Q: What does r2SCAN+SOC give for N1 Nb1 Ti3 (#221)?
A: The mean density of states in a window of roughly ±0.4 eV centred on E$_F$ is 0.606 states/eV per atom.

Q: What does PBEsol give for Bi1 In1 (#216)?
A: The mean density of states in a window of roughly ±0.4 eV centred on E$_F$ is 0.131 states/eV per atom, the G$_{VRH}$ is 14.42 GPa, the E$_{Hill}$ is 38.14 GPa, the single-crystal elastic constant C11 is 48.09 GPa, the single-crystal elastic constant C12 is 29.64 GPa and the single-crystal elastic constant C44 is 19.46 GPa.

Q: What does optB88-vdW give for Ir1 Mg1 Ru1 Ti1 (#44)?
A: The mean density of states in a window of roughly ±0.4 eV centred on E$_F$ is 0.654 states/eV per atom.

Task: estimate the HSE06 result for Al5 W1 (#167).
Answer: mean density of states in a window of roughly ±0.4 eV centred on E$_F$ 0.228 states/eV per atom